Crystal; Symmetry; System; Theory; Remark; Lowest optical phonon frequency at Γ (imaginary shown as negative) [cm⁻¹]
TiCoCuZn intermetallic; F-43m; -; HSE06; -; 175.7
InS2Sc4Se; P2/m; -; PBEsol; -; 88.80
ordered Mg0.2Hg0.8S; P3m1; P3m1 atomic arrangement with 20% mixed pairs; SevenNet-0+D3(BJ) (machine-learned potential); -; 10.77
BaSrHf2O6 (barium strontium hafnium oxide); Fm-3m; -; SevenNet-l3i5 (machine-learned potential); -; -107.8
CdSiO3 (cadmium metasilicate); P21/c; uniaxial strain ∥ [010]: +2%; r²SCAN; -; 40.36
TiNi2Al5 intermetallic; I4/mmm; -; EAM (force field); doubtful: it relaxed to a cell whose proportions differ from the given one's by over 8%; 114.8
CaMgZn2Al2 intermetallic; P-3m1; -; SevenNet-0 (machine-learned potential); -; 75.54
Ga4GePb4S12; P-421c; +1.2% equibiaxial strain in (001); r²SCAN; -; 27.80
VRuCoPt intermetallic; Pmmm; -; PET-OMat-S (machine-learned potential); -; 72.03
CS2; P42/mnm; at 1 GPa; rVV10; -; 70.09
Cd7HgSe7Te; P3m1; -; Stillinger-Weber (force field); -; 23.11
AsIn4NP2; Pm; -; PBEsol; -; 41.27
AgBr5ClCs2Sn; I4mm; -; HSE06; -; 20.14
Zr2TiNi2Si3; Cmc21; -; MACE-MPA-0 (machine-learned potential); -; 80.58
SrIrPd intermetallic; Imma; -; PBEsol; -; 98.18
Pt5NiAu4 intermetallic; P4/mmm; -; EAM (force field); doubtful: it relaxed to a cell whose proportions differ from the given one's by over 8%; 29.92